Calculated properties

Q: What does scalar-relativistic CCSD(T) give for the Ti–Cs pair (neutral atoms, isolated) (lowest unrestricted SCF solution located) (remark: unlike r2SCAN's)?
A: The net number of unpaired spins (0.4 Å apart) is 3.